Formula & Case & Method & Remark & Result \\
\hline
zinc-blende GaP & gold on the gallium site (AuGa), net spin 2 μB at charge 0 and 1 μB at charge -1 & DFT-HSE06 & the spin is unsure; such values missed their lab check & relaxation energy (charge 0, from the geometry of charge -1) 0.15 eV; Huang Rhys factor (charge 0, from the geometry of charge -1) 9.4; effective phonon energy (charge 0, along the 0/-1 configuration coordinate) 14 meV; relaxation energy (charge -1, from the geometry of charge 0) 0.15 eV; Huang Rhys factor (charge -1, from the geometry of charge 0) 9.3; effective phonon energy (charge -1, along the 0/-1 configuration coordinate) 14 meV \\
SiH$_2$F* → SiHF* + H* on Ru/Si-terminated RuSi(110) with the CsCl structure & - & rev-vdW-DF2 & not checked against measurements & reaction energy (each species adsorbed separately) 0.24 eV \\
gaseous Ti(NH2)(NMe2)⁻ & doublet, anion of: amido(dimethylamido)titanium & ωB97M-V//ωB97X-D3(BJ) & - & electronic energy of the quartet relative to the doublet 0.43 eV \\
an isolated pair of neutral Co and Ru atoms & lowest electronic state found, classical scattering by the repulsive part of the potential, by centre-of-mass energy & scalar-relativistic CCSD(T) & not checked against measurements; less sure, as one determinant describes the pair poorly & momentum-transfer cross section (at 100 eV) 3.65 Å²; momentum-transfer cross section (at 300 eV) 2.38 Å²; momentum-transfer cross section (at 1000 eV) 1.37 Å²; momentum-transfer cross section (at 3000 eV) 0.741 Å² \\
O vacancy capturing one H in amorphous In-Ga-O (In:Ga = 1:5) & mean over sites & HISS & a learned potential made the glass; not checked against measurements & lowest single-hop barrier (charge +1, H moves among the metals) 1.61 eV; lowest single-hop barrier (charge +1, from H on metal to a hydroxyl) 1.59 eV \\
aqueous cleavage of the Si-O bond of Si(OPO(OH)2)(OSiH3)2-OSiH3 (a cluster model of SiO2) by H3PO4 & 3 further explicit waters, etchant at 1 mol/L, associative path & ωB97M-V/C-PCM//B3LYP-D4 & this method missed its lab check & Gibbs energy barrier at 25 °C (largest rise from the reactants or any minimum reached first) 32.1 kJ/mol; log10 of the Eyring rate per bond in s⁻¹ (25 °C, 1 mol/L of etchant) 7.2 \\
silicon–ruthenium neutral-atom pair in isolation & lowest electronic state found, relative to the separate atoms & scalar-relativistic CCSD(T) & not checked against measurements & interaction energy (0.5 Å apart) 1158.0 eV; interaction energy (0.6 Å apart) 660.4 eV; interaction energy (0.7 Å apart) 401.5 eV; interaction energy (0.8 Å apart) 252.0 eV; interaction energy (0.9 Å apart) 158.4 eV; interaction energy (1 Å apart) 97.57 eV \\
Si–C scission (cluster: SiF$_3$-CH$_3$, model for: low-k OSG, etchant: aq. OH⁻) & 1 further explicit water, etchant at 1 mol/L, associative path & r²SCAN-D4/SMD//B3LYP-D4 & this method missed its lab check; with so few waters the separated reactants lie too high, so the etchant seems too reactive & Gibbs energy of the reactant complex relative to the separated reactants (25 °C) 27.4 kJ/mol; Gibbs energy of the first transition state relative to the separated reactants (Si-O forms and H transfer, 25 °C) 30.3 kJ/mol; Gibbs energy of the intermediate relative to the separated reactants (adduct, 25 °C) -70.0 kJ/mol; Gibbs energy of the second transition state relative to the separated reactants (Si-O forms, Si-C breaks and H transfer, 25 °C) 59.8 kJ/mol; Gibbs energy of the product complex relative to the separated reactants (25 °C) -177.6 kJ/mol \\